At the HSE06 level, Ti in an interstitial position in ceria (CeO2) (Fm-3m) shows a shortest Ti–O bond length, q = +4 of 1.85 Å, a shortest Ti–O bond length, q = +2 of 2.23 Å, a shortest Ti–O bond length, q = +1 of 2.17 Å and a shortest Ti–O bond length, q = 0 of 2.17 Å.